Simulation summary

crystal & symmetry & method & net magnetization [μB/atom] \\
\hline
NiPd & R-3m & r²SCAN & 0.58 \\